Calculated properties

Q: What does r2SCAN+rVV10 with HSE06 band edges give for rhombohedral MgTiO3 (0001) on hexagonal MoSe2 (0001)?
A: The valence-band edge of MgTiO3 above that of MoSe2 is -1.27 eV and the conduction-band edge of MgTiO3 above that of MoSe2 is 2.59 eV.